DFT results

According to PBE0-D3(BJ)//ωB97X-D3(BJ), gaseous SnH2(OH)2 (name: dihydridodihydroxotin) (remark: not checked against measurements) has a vertical ionization energy of 10.69 eV, an adiabatic ionization energy of 9.95 eV, an adiabatic electron affinity of 0.25 eV and an anion vertical detachment energy of 1.68 eV.

At the ωB97M-V//ωB97X-D3(BJ) level, gaseous SnCl4(SMe2) (name: tetrachloro(dimethyl sulfide)tin) (remark: not checked against measurements) shows a vertical ionization energy of 10.03 eV, an adiabatic ionization energy (the cation is in loosely held pieces) of 8.67 eV, a vertical electron affinity of 1.06 eV, an adiabatic electron affinity of 2.29 eV and an anion vertical detachment energy of 3.26 eV.

According to PBE0-D3(BJ)//ωB97X-D3(BJ), gaseous TaF2(OH) (name: difluoro(hydroxo)tantalum) (remark: not checked against measurements) has a vertical ionization energy of 7.51 eV, an adiabatic ionization energy of 7.39 eV, an adiabatic electron affinity of 0.53 eV and an anion vertical detachment energy of 1.03 eV.

According to B2GP-PLYP-D3(BJ)//ωB97X-D3(BJ), gaseous TeI (name: tellurium monoiodide) (remark: not checked against measurements) has a vertical ionization energy of 8.32 eV, an adiabatic ionization energy of 8.35 eV and an adiabatic electron affinity of 2.30 eV.

At the r²SCAN-D4//ωB97X-D3(BJ) level, gaseous CH2ClBr (name: bromochloromethane) (remark: this method's mean absolute error is over its lab check's limit) shows a vertical ionization energy of 10.37 eV.

At the PBE0-D3(BJ)//ωB97X-D3(BJ) level, gaseous Al(tBu)Cl2 (name: (tert-butyl)dichloroaluminium) shows a vertical ionization energy of 9.41 eV and an adiabatic ionization energy of 8.47 eV.

According to B2GP-PLYP-D3(BJ)//ωB97X-D3(BJ), gaseous FeI3 (name: iron triiodide) (remark: not checked against measurements) has a vertical ionization energy of 8.95 eV, an adiabatic ionization energy (the cation is rearranged) of 8.95 eV and an adiabatic electron affinity of 4.20 eV.

At the CCSD(T)//ωB97X-D3(BJ) level, gaseous SbHCl2 (name: dichlorohydridoantimony) (remark: not checked against measurements) shows a vertical ionization energy of 10.17 eV, an adiabatic ionization energy (the cation is rearranged) of 9.17 eV, a vertical electron affinity of 0.25 eV, an adiabatic electron affinity of 1.76 eV and an anion vertical detachment energy of 3.50 eV.

According to r²SCAN-D4//ωB97X-D3(BJ), gaseous ZnH(SH) (name: hydrido(sulfanyl)zinc) (remark: not checked against measurements) has a vertical ionization energy of 9.68 eV, an adiabatic ionization energy of 9.56 eV, an adiabatic electron affinity of 0.25 eV and an anion vertical detachment energy of 1.16 eV.

At the B2GP-PLYP-D3(BJ)//ωB97X-D3(BJ) level, gaseous Co(CO)(NO)(N2) (name: carbonyl(dinitrogen)(nitrosyl)cobalt) (remark: an electronic state is unsure; not a one-electron transition, so may not be a spectrum's first strong band) shows a vertical ionization energy of 8.23 eV.

According to B2GP-PLYP-D3(BJ)//ωB97X-D3(BJ), gaseous SnH2(NMe2) (name: (dimethylamido)dihydridotin) (remark: not checked against measurements) has a vertical ionization energy of 7.43 eV, an adiabatic ionization energy of 6.55 eV, a vertical electron affinity of 1.17 eV, an adiabatic electron affinity of 1.83 eV and an anion vertical detachment energy of 2.56 eV.

At the r²SCAN-D4//ωB97X-D3(BJ) level, gaseous CrBr3 (name: chromium tribromide) (remark: not checked against measurements) shows a vertical ionization energy of 9.31 eV, a vertical electron affinity of 2.88 eV, an adiabatic electron affinity of 3.43 eV and an anion vertical detachment energy of 3.87 eV.

At the ωB97M-V//ωB97X-D3(BJ) level, gaseous Cu(acac)(NCMe) (name: (acetonitrile)(acetylacetonato)copper) (remark: not checked against measurements; the double hybrid and the other functionals disagree) shows a vertical ionization energy of 6.95 eV and an adiabatic ionization energy of 6.52 eV.

At the CCSD(T)//ωB97X-D3(BJ) level, gaseous GaMe2Cl (name: chlorodimethylgallium) shows a vertical ionization energy of 10.18 eV.

According to PBE0-D3(BJ)//ωB97X-D3(BJ), gaseous In(NH2)3 (name: triamidoindium) (remark: not checked against measurements) has a vertical ionization energy of 8.65 eV, an adiabatic ionization energy of 8.26 eV, an adiabatic electron affinity of 0.52 eV and an anion vertical detachment energy of 1.30 eV.

According to B2GP-PLYP-D3(BJ)//ωB97X-D3(BJ), gaseous AlMe(NCO) (name: (isocyanato)(methyl)aluminium) (remark: not checked against measurements) has a vertical ionization energy of 7.70 eV, an adiabatic ionization energy of 6.79 eV, a vertical electron affinity of 1.09 eV, an adiabatic electron affinity of 1.49 eV and an anion vertical detachment energy of 1.83 eV.

At the ωB97M-V//ωB97X-D3(BJ) level, gaseous BClBr (name: bromochloroboron) (remark: not checked against measurements) shows a vertical ionization energy of 8.48 eV, a vertical electron affinity of 0.84 eV, an adiabatic electron affinity of 1.57 eV and an anion vertical detachment energy of 2.43 eV.

According to B2GP-PLYP-D3(BJ)//ωB97X-D3(BJ), gaseous Zr(SH) (name: (sulfanyl)zirconium) (remark: not checked against measurements; a ground state's spin is unsure; the neutral has a lower form) has a vertical ionization energy of 6.37 eV, an adiabatic ionization energy of 6.28 eV and an adiabatic electron affinity (the anion is rearranged) of 2.76 eV.

At the CCSD(T)//ωB97X-D3(BJ) level, gaseous IrH2F (name: fluorodihydridoiridium) (remark: not checked against measurements) shows a vertical ionization energy of 9.63 eV, an adiabatic ionization energy of 9.53 eV, a vertical electron affinity of 1.05 eV, an adiabatic electron affinity of 2.37 eV and an anion vertical detachment energy of 2.65 eV.

According to B2GP-PLYP-D3(BJ)//ωB97X-D3(BJ), gaseous Ni(PF3) (name: (trifluorophosphine)nickel) (remark: not checked against measurements; the double hybrid and the other functionals disagree) has a vertical ionization energy of 8.99 eV and an adiabatic ionization energy of 8.35 eV.

At the CCSD(T)//ωB97X-D3(BJ) level, gaseous AlF2Cl (name: chlorodifluoroaluminium) shows a vertical ionization energy of 12.87 eV and an adiabatic ionization energy of 12.23 eV.

At the r²SCAN-D4//ωB97X-D3(BJ) level, gaseous Si(OH)(OMe)2 (name: hydroxodimethoxosilicon) (remark: not checked against measurements) shows a vertical ionization energy of 7.78 eV, an adiabatic ionization energy of 6.41 eV, a vertical electron affinity of 0.40 eV, an adiabatic electron affinity of 1.20 eV and an anion vertical detachment energy of 2.18 eV.

At the ωB97M-V//ωB97X-D3(BJ) level, gaseous B(CO) (name: carbonylboron) (remark: not checked against measurements) shows a vertical ionization energy of 9.82 eV, an adiabatic ionization energy of 8.39 eV, a vertical electron affinity of 1.75 eV, an adiabatic electron affinity of 1.88 eV and an anion vertical detachment energy of 1.97 eV.

At the PBE0-D3(BJ)//ωB97X-D3(BJ) level, gaseous ICl3 (name: iodine trichloride) (remark: not checked against measurements) shows a vertical ionization energy of 10.12 eV, an adiabatic ionization energy (the cation is rearranged) of 9.53 eV, a vertical electron affinity of 2.52 eV, an adiabatic electron affinity of 3.75 eV and an anion vertical detachment energy of 4.49 eV.